Simulation summary

According to vdW-DF2, Hg substituting for Ga in Ti3Pt2Ga (space group P4/mmm) (1 in 4) (remark: doubtful: it includes the strain energy of another functional's geometry) has a substitution energy of 1.5 eV.